DFT results

Sr2PbTiO6 (I4/m)
functional: HSE06
computed VBM–CBM gap: 3.21 eV